Computed values

crystal  symmetry  theory  result
CuAu8Ga2  C2/m  r²SCAN  unscreened Drude plasma frequency ħω_p 5.96 eV; minimum Drude plasma frequency over polarization directions 4.69 eV; lowest plasmon energy 10.81 eV; Q_LSP (−ε′/ε″) at 633 nm 0.74; solar absorptance of an opaque sample 30 %; visible light transmittance of a 10 nm film 31 %
RbAg4Br7  Immm  r2SCAN+rVV10  unscreened Drude plasma frequency ħω_p 2.48 eV; minimum Drude plasma frequency over polarization directions 0.37 eV; lowest plasmon energy 1.90 eV; extent of the optically clear region above the plasmon energy 2.19 eV; solar absorptance of an opaque sample 61 %; visible light transmittance of a 10 nm film 96 %
ThTiPt4Al2  R-3m  r²SCAN  unscreened Drude plasma frequency ħω_p 2.32 eV; minimum Drude plasma frequency over polarization directions 1.58 eV; lowest plasmon energy 14.17 eV; Q_LSP (−ε′/ε″) at 633 nm 0.07; solar absorptance of an opaque sample 41 %; visible light transmittance of a 10 nm film 23 %
Mg5InGa6  Immm  r²SCAN  unscreened Drude plasma frequency ħω_p 8.68 eV; minimum Drude plasma frequency over polarization directions 7.80 eV; lowest plasmon energy 12.98 eV; Q_LSP (−ε′/ε″) at 633 nm 1.2; solar absorptance of an opaque sample 15 %; visible light transmittance of a 10 nm film 13 %
Ca2Ag5Zn4  Immm  r²SCAN  unscreened Drude plasma frequency ħω_p 5.37 eV; minimum Drude plasma frequency over polarization directions 4.22 eV; lowest plasmon energy 9.20 eV; Q_LSP (−ε′/ε″) at 633 nm 1.3; solar absorptance of an opaque sample 24 %; visible light transmittance of a 10 nm film 35 %
ZrPd9Al2  P4/mmm  r²SCAN  unscreened Drude plasma frequency ħω_p 3.69 eV; minimum Drude plasma frequency over polarization directions 3.05 eV; solar absorptance of an opaque sample 41 %; visible light transmittance of a 10 nm film 12 %; hyperbolic window width 0.00 eV; absorptive part ε2 of the interband dielectric function averaged from 800 to 2500 nm 34
La2AuGe3  Fmmm  r²SCAN  unscreened Drude plasma frequency ħω_p 2.79 eV; minimum Drude plasma frequency over polarization directions 2.31 eV; lowest plasmon energy 13.34 eV; solar absorptance of an opaque sample 48 %; visible light transmittance of a 10 nm film 29 %; hyperbolic window width 0.00 eV
V4FeRu3  Pmmm  r²SCAN  unscreened Drude plasma frequency ħω_p 4.69 eV; minimum Drude plasma frequency over polarization directions 4.02 eV; lowest plasmon energy 10.93 eV; solar absorptance of an opaque sample 38 %; visible light transmittance of a 10 nm film 13 %; hyperbolic window width 0.00 eV
Y6BiSb5  C2/m  r2SCAN+rVV10  unscreened Drude plasma frequency ħω_p 2.22 eV; lowest plasmon energy 14.96 eV; solar absorptance of an opaque sample 60 %; visible light transmittance of a 10 nm film 35 %; hyperbolic window width 0.00 eV; absorptive part ε2 of the interband dielectric function averaged from 800 to 2500 nm 8.3
Nb14WPd  Cmmm  r²SCAN  unscreened Drude plasma frequency ħω_p 5.66 eV; minimum Drude plasma frequency over polarization directions 5.06 eV; lowest plasmon energy 11.18 eV; Q_LSP (−ε′/ε″) at 633 nm 0.36; solar absorptance of an opaque sample 30 %; visible light transmittance of a 10 nm film 19 %
Hf5Sn3  P6_3/mcm  r²SCAN  unscreened Drude plasma frequency ħω_p 2.66 eV; minimum Drude plasma frequency over polarization directions 2.22 eV; lowest plasmon energy 16.47 eV; solar absorptance of an opaque sample 48 %; visible light transmittance of a 10 nm film 21 %; hyperbolic window width 0.00 eV
Sr2CaPd4Sn3  P-4m2  r²SCAN  unscreened Drude plasma frequency ħω_p 3.67 eV; minimum Drude plasma frequency over polarization directions 2.71 eV; lowest plasmon energy 11.76 eV; Q_LSP (−ε′/ε″) at 633 nm 0.70; solar absorptance of an opaque sample 41 %; visible light transmittance of a 10 nm film 50 %
Zr2NiRu  P4/mmm  r²SCAN  unscreened Drude plasma frequency ħω_p 3.41 eV; lowest plasmon energy 13.53 eV; solar absorptance of an opaque sample 44 %; visible light transmittance of a 10 nm film 26 %; hyperbolic window width 0.00 eV; absorptive part ε2 of the interband dielectric function averaged from 800 to 2500 nm 41
Y2IrPt3Ge4  P-4m2  r²SCAN  unscreened Drude plasma frequency ħω_p 4.52 eV; lowest plasmon energy 17.32 eV; Q_LSP (−ε′/ε″) at 633 nm 0.24; solar absorptance of an opaque sample 45 %; visible light transmittance of a 10 nm film 31 %; hyperbolic window width 0.00 eV
Mn3Rh4Sb  I4/mmm  r²SCAN  unscreened Drude plasma frequency ħω_p 3.44 eV; minimum Drude plasma frequency over polarization directions 3.30 eV; lowest plasmon energy 18.16 eV; solar absorptance of an opaque sample 47 %; visible light transmittance of a 10 nm film 25 %; hyperbolic window width 0.00 eV
La6GeAs3S2  C2/m  r2SCAN+rVV10  unscreened Drude plasma frequency ħω_p 2.65 eV; minimum Drude plasma frequency over polarization directions 2.52 eV; lowest plasmon energy 11.03 eV; solar absorptance of an opaque sample 68 %; visible light transmittance of a 10 nm film 52 %; hyperbolic window width 0.00 eV
Zr2Pt9In  P4/mmm  r²SCAN  unscreened Drude plasma frequency ħω_p 2.85 eV; minimum Drude plasma frequency over polarization directions 2.62 eV; lowest plasmon energy 12.86 eV; solar absorptance of an opaque sample 42 %; visible light transmittance of a 10 nm film 11 %; hyperbolic window width 0.00 eV
Mg4AlB10  P6/mmm  r²SCAN  unscreened Drude plasma frequency ħω_p 6.57 eV; minimum Drude plasma frequency over polarization directions 5.57 eV; Q_LSP (−ε′/ε″) at 633 nm 0.61; solar absorptance of an opaque sample 35 %; visible light transmittance of a 10 nm film 55 %; hyperbolic window width 0.00 eV
Ca5MgCu2  Immm  r²SCAN  unscreened Drude plasma frequency ħω_p 3.21 eV; minimum Drude plasma frequency over polarization directions 2.93 eV; lowest plasmon energy 9.57 eV; Q_LSP (−ε′/ε″) at 633 nm 1.6; solar absorptance of an opaque sample 26 %; visible light transmittance of a 10 nm film 51 %
TaVCr4  F-43m  r²SCAN  unscreened Drude plasma frequency ħω_p 3.95 eV; lowest plasmon energy 10.42 eV; solar absorptance of an opaque sample 37 %; visible light transmittance of a 10 nm film 8 %; absorptive part ε2 of the interband dielectric function averaged from 800 to 2500 nm 36
VCrIr2  P4/mmm  r²SCAN  unscreened Drude plasma frequency ħω_p 3.98 eV; minimum Drude plasma frequency over polarization directions 3.84 eV; lowest plasmon energy 12.48 eV; Q_LSP (−ε′/ε″) at 633 nm 0.08; solar absorptance of an opaque sample 33 %; visible light transmittance of a 10 nm film 11 %
Rh2CuGe  P4/mmm  r²SCAN  unscreened Drude plasma frequency ħω_p 3.74 eV; minimum Drude plasma frequency over polarization directions 3.47 eV; lowest plasmon energy 19.75 eV; solar absorptance of an opaque sample 45 %; visible light transmittance of a 10 nm film 22 %; hyperbolic window width 0.00 eV
TiCoGe  P-62m  r²SCAN  unscreened Drude plasma frequency ħω_p 1.84 eV; minimum Drude plasma frequency over polarization directions 0.69 eV; lowest plasmon energy 18.84 eV; solar absorptance of an opaque sample 46 %; visible light transmittance of a 10 nm film 14 %; hyperbolic window width 0.06 eV
Y4Ag3In2  C2/m  r²SCAN  unscreened Drude plasma frequency ħω_p 2.72 eV; minimum Drude plasma frequency over polarization directions 2.31 eV; lowest plasmon energy 11.75 eV; Q_LSP (−ε′/ε″) at 633 nm 0.10; solar absorptance of an opaque sample 44 %; visible light transmittance of a 10 nm film 28 %
HfCrCo4  F-43m  r²SCAN  unscreened Drude plasma frequency ħω_p 3.57 eV; lowest plasmon energy 9.36 eV; Q_LSP (−ε′/ε″) at 633 nm 0.09; solar absorptance of an opaque sample 38 %; visible light transmittance of a 10 nm film 18 %; absorptive part ε2 of the interband dielectric function averaged from 800 to 2500 nm 48
Y2AlSi2  Immm  r²SCAN  unscreened Drude plasma frequency ħω_p 4.06 eV; minimum Drude plasma frequency over polarization directions 3.11 eV; lowest plasmon energy 15.19 eV; solar absorptance of an opaque sample 48 %; visible light transmittance of a 10 nm film 23 %; hyperbolic window width 0.00 eV
Sr4PdAg2  C2/m  r²SCAN  unscreened Drude plasma frequency ħω_p 3.00 eV; minimum Drude plasma frequency over polarization directions 2.57 eV; lowest plasmon energy 6.30 eV; Q_LSP (−ε′/ε″) at 633 nm 0.83; solar absorptance of an opaque sample 37 %; visible light transmittance of a 10 nm film 48 %
WFe5  F-43m  r²SCAN  unscreened Drude plasma frequency ħω_p 3.39 eV; lowest plasmon energy 9.56 eV; Q_LSP (−ε′/ε″) at 633 nm 0.04; solar absorptance of an opaque sample 40 %; visible light transmittance of a 10 nm film 17 %; absorptive part ε2 of the interband dielectric function averaged from 800 to 2500 nm 46
ZrPd5Si  P4/mmm  r²SCAN  unscreened Drude plasma frequency ħω_p 2.93 eV; minimum Drude plasma frequency over polarization directions 2.75 eV; solar absorptance of an opaque sample 44 %; visible light transmittance of a 10 nm film 13 %; hyperbolic window width 0.00 eV; absorptive part ε2 of the interband dielectric function averaged from 800 to 2500 nm 22
Ni3AuAs8  R-3  r²SCAN  unscreened Drude plasma frequency ħω_p 3.25 eV; lowest plasmon energy 19.93 eV; solar absorptance of an opaque sample 41 %; visible light transmittance of a 10 nm film 11 %; hyperbolic window width 0.00 eV; absorptive part ε2 of the interband dielectric function averaged from 800 to 2500 nm 27
La4MgZn2Ga  R-3m  r²SCAN  unscreened Drude plasma frequency ħω_p 2.92 eV; minimum Drude plasma frequency over polarization directions 2.74 eV; lowest plasmon energy 11.35 eV; Q_LSP (−ε′/ε″) at 633 nm 0.16; solar absorptance of an opaque sample 40 %; visible light transmittance of a 10 nm film 21 %
YAu8  I4/mmm  r²SCAN  unscreened Drude plasma frequency ħω_p 5.28 eV; minimum Drude plasma frequency over polarization directions 4.82 eV; lowest plasmon energy 10.82 eV; Q_LSP (−ε′/ε″) at 633 nm 1.4; solar absorptance of an opaque sample 29 %; visible light transmittance of a 10 nm film 45 %